Compound  Symmetry  System  Functional  Result
Co8Au (001)  I4/mmm, #139  5.3 Å thin film  PBEsol  N(E) within ~0.2 eV of EF 1.344 states/eV per atom; spin polarization near EF -77.70 %; largest local magnetic moment (spin contribution) 1.880 Bohr magnetons
TiPt2Ga  P6_3/mmc, #194  -  PBEsol  N(E) within ~0.2 eV of EF 0.526 states/eV per atom; GH 59.61 GPa; VRH Young's modulus 162.9 GPa; elastic tensor component C11 315.9 GPa; elastic tensor component C12 164.7 GPa; elastic tensor component C13 132.2 GPa